CaY4S7 [Cm]
functional: r2SCAN shifted to the HSE06 gap
refractive index at 589 nm (at 34° from c): 2.50
refractive index at 589 nm (at 19° from a): 2.58
refractive index at 589 nm (along b): 2.63

InBa₆N [C2/m]
functional: r2SCAN+rVV10
plasma frequency: 1.29 eV
rms Fermi velocity: 2.21 ×10⁵ m/s
resistivity times mean free path: 71.9 ×10⁻¹⁶ Ω m²
lowest plasma frequency: 1.04 eV
highest plasma frequency: 1.47 eV
resistivity times mean free path along best axis: 54.7 ×10⁻¹⁶ Ω m²

GdMg2Ag [Fm-3m]
functional: r²SCAN
bulk modulus: 50 GPa

IrIn₂Na₂O₆ [C2/m]
functional: r²SCAN
quadrupole coupling size (In): 178 MHz
highest NQR line (In): 29.6 MHz

Pt₄CoCa₂Ge₃ [P4̄m2]
functional: r²SCAN
electrons per atom (filled shells, Co 3d): 7.7
band centre from the Fermi level (filled shells, Co 3d): -2.77 eV
electrons per atom (filled shells, Pt 5d): 9.1
band centre from the Fermi level (filled shells, Pt 5d): -4.00 eV
electrons per atom (filled shells, Ge 4s): 1.5
band centre from the Fermi level (filled shells, Ge 4s): -9.38 eV

CrSiSe₂F [P4/mmm]
functional: r²SCAN
interband ε2 (3 eV): 4.3
interband ε2 (5 eV): 7.3

Co₈Zr₃Mg [R3m]
functional: r²SCAN
resistivity times mean free path along worst axis: 17.8 ×10⁻¹⁶ Ω m²
spin polarisation of current: 49 %

InCu₅Th [Pnma]
functional: r²SCAN
plasma frequency: 2.62 eV
rms Fermi velocity: 3.35 ×10⁵ m/s
resistivity times mean free path: 26.8 ×10⁻¹⁶ Ω m²
lowest plasma frequency: 2.34 eV
highest plasma frequency: 3.08 eV
resistivity times mean free path along best axis: 21.1 ×10⁻¹⁶ Ω m²

PdTi6N4 [Cmcm]
functional: HSE06
calculated band gap: 0.00 eV

InAu₆Ag₂ [C2/m]
functional: r²SCAN
colour CIELAB (L*): 89
colour CIELAB (a*): 4
colour CIELAB (b*): 19
colour CIELAB (C*): 20

Co₃Tm₂Si₅ [C2/c]
functional: r²SCAN
net moment without 4f moments: 0.63 μB per formula unit
magnetisation without 4f moments: 0.051 T
spin polarisation at Fermi level percent without 4f moments: -2

CaEu3Nb2O9 [P-3m1]
functional: r2SCAN shifted to the HSE06 gap
refractive index at 589 nm (across c): 2.69
refractive index at 589 nm (along c): 2.50

Pt₉MnTa₂ [P4/mmm]
functional: r²SCAN
electrons per atom (filled shells, Ta 5d): 3.8
band centre from the Fermi level (filled shells, Ta 5d): -4.62 eV
electrons per atom (filled shells, Mn 3d): 5.4
band centre from the Fermi level (filled shells, Mn 3d): -3.38 eV
electrons per atom (filled shells, Pt 5d): 9.0
band centre from the Fermi level (filled shells, Pt 5d): -4.24 eV

Ta₄TiBa₃O₁₅ [P4/mbm]
functional: r²SCAN
mean electron effective mass: 0.89 m_e

NaTl (sodium thallide) [Cmcm]
functional: r²SCAN
calculated band gap: 0.00 eV

MgSn2Sb2 [Cmc21]
functional: r2SCAN+rVV10
volume: 28.5 Å³/atom

HeSiO2 [R-3c]
functional: r²SCAN
nearest neighbours (Si–O): 1.60 Å
nearest neighbours (He–O): 2.89 Å

NbLaSr₂O₆ [C2/m]
functional: HSE06
calculated band gap: 4.66 eV

PbNa₂GeCl₆ [R3]
functional: r2SCAN+rVV10
mean Bader basin volume (Na): 9.2 Å³
mean Bader basin volume (Pb): 25.7 Å³
mean Bader basin volume (Ge): 18.3 Å³
mean Bader basin volume (Cl): 33.8 Å³

WZn₂CuO₆ [P1]
functional: r2SCAN+U
formation energy: -1.68 eV/atom

Au₅Cu₄Pd [P4/mmm]
functional: r²SCAN
absorption of a small sphere in water (400 to 700 nm): 27 μm²/μm³
absorption of a small sphere in water (700 to 1350 nm): 2.8 μm²/μm³

PdPrSb [P6₃/mmc]
functional: r²SCAN
remark: metallic, and in good metals electrons carry most of the heat
bulk over shear modulus: 2.50
longitudinal sound speed: 4.07 km/s
transverse sound speed: 2.08 km/s
mean sound speed: 2.33 km/s
Debye temperature: 237 K
minimum lattice thermal conductivity: 0.54 W/(m K)

La₂AtBr₅ [Pm]
functional: r2SCAN+rVV10
field gradient Vzz (At): 18.7 ×10²¹ V/m²
field gradient's asymmetry (At): 0.64

CuYSb₂ [P4/nmm]
functional: r²SCAN
interband ε2 (3 eV): 19
interband ε2 (5 eV): 8.4